Computed values

TiN(111), with a full layer of O in the places of the next N, and H on one O in three, carrying the product of O-H* + MoOF4 → O-MoOF3* + HF, reaction MoOF3* + H2 → MoHOF2* + HF, 0.93 nm² cell / r2SCAN+rVV10 (remark: the reference surface relaxed to a lower form) / d_TS(H–F) of the bond formed in the reaction 1.20 Å / d_TS(Mo–H) of the bond formed in the reaction 1.88 Å / H-H separation in the transition state, bond broken in the reaction 0.99 Å / Mo–F separation at the saddle point for the bond that breaks 2.20 Å / lower limit of the transition-state imaginary frequency 823 1/cm / zero-point energy difference between the transition state and the separated reactants 0.11 eV
hydroxylated (-111) surface of monoclinic HfO2 with terminal and bridging OH coverages of 2.3 and 2.3 nm⁻², respectively, reaction O-H* + MoF6 → O-MoF5* + HF (with that O pulled off the surface), A = 1.31 nm² per cell / r2SCAN+rVV10 / d_TS(H–F) of the bond formed in the reaction 1.23 Å / d_TS(Mo–O) of the bond formed in the reaction 1.80 Å / O–H separation at the saddle point for the bond that breaks 1.15 Å / Mo–F separation at the saddle point for the bond that breaks 2.81 Å / lower limit of the transition-state imaginary frequency 572 1/cm / zero-point energy difference between the transition state and the separated reactants -0.04 eV